First-principles data

| Compound | System | Method | Shortest Mn-Si distance from the solute [Å] | Shortest Mn-Ti distance from the solute [Å] | Bader charge of the Mn solute [e] | Hirshfeld magnetic moment of the Mn solute [μB] | Voronoi volume of the Mn solute [Å³] |
|---|---|---|---|---|---|---|---|
| Mn_Ti at the (113) twin boundary in C54 TiSi2 | most favourable site, one solute atom every 0.72 nm², a-shortest, c-longest axis setting | r2SCAN | 2.33 | 3.07 | 0.07 | 1.64 | 13.0 |